Computed values

Within r2SCAN+rVV10, YBi₃(AsO₄)₄ [No. 81] is found to have a self-trapping energy of the hole polaron of 0.17 eV and a self-trapped hole level depth of 1.03 eV.

Within r2SCAN, Li₂MgGeS₄ [No. 82] is found to have a self-trapping energy of the hole polaron of 0.36 eV and a self-trapped hole level depth of 1.28 eV.

Within r2SCAN+rVV10, BiAlO3 [R-3] is found to have a self-trapping energy of the hole polaron of 0.24 eV and a self-trapped hole level depth of 1.18 eV.

GeF2 [P212121] was studied in r2SCAN+rVV10, where its self-trapping energy of the hole polaron equals 1.33 eV and its self-trapped hole level depth equals 3.08 eV.

Within r2SCAN, LaYAl₂O₆ [No. 31] is found to have a self-trapping energy of the hole polaron of 0.51 eV and a self-trapped hole level depth of 1.48 eV.

BiBeB₃O₇ [No. 7] was studied in r2SCAN, where its self-trapping energy of the hole polaron equals 0.70 eV and its self-trapped hole level depth equals 2.20 eV.

Within r2SCAN, Sr₃C₄Te [No. 12] (remark: no self-trapped carrier was found) is found to have a self-trapping energy of the hole polaron of 0.00 eV.

zinc metavanadate [No. 64] was studied in r2SCAN, where its self-trapping energy of the hole polaron equals 0.33 eV and its self-trapped hole level depth equals 1.18 eV.

Li₂Sr₃(O₂)₄ [No. 12] was studied in r2SCAN, where its self-trapping energy of the hole polaron equals 1.38 eV and its self-trapped hole level depth equals 3.04 eV.

Sn3Ge(HPO3)4 [P1] was studied in r2SCAN+rVV10, where its self-trapping energy of the hole polaron equals 0.30 eV and its self-trapped hole level depth equals 1.08 eV.

Within r2SCAN, Sb2O3 [Pccn] is found to have a self-trapping energy of the hole polaron of 0.13 eV and a self-trapped hole level depth of 0.81 eV.

Within r2SCAN, sodalite-type C4A3 is found to have a self-trapping energy of the hole polaron of 1.01 eV, a self-trapped hole level depth of 2.08 eV and an O-site self-trapped hole (STH) level above the valence band edge of 2.08 eV.

Ga(OH)2F [Cc] was studied in r2SCAN, where its self-trapping energy of the hole polaron equals 1.39 eV and its self-trapped hole level depth equals 3.15 eV.

ditantalum pentoxide [No. 225] was studied in r2SCAN, where its self-trapping energy of the hole polaron equals 1.05 eV and its self-trapped hole level depth equals 2.41 eV.

Rb8K8Na7InAl8F48 [Fm-3m] was studied in r2SCAN, where its self-trapping energy of the hole polaron equals 1.72 eV and its self-trapped hole level depth equals 3.48 eV.

Al₂SiO₄F₂ [No. 62] was studied in r2SCAN, where its self-trapping energy of the hole polaron equals 0.93 eV and its self-trapped hole level depth equals 2.58 eV.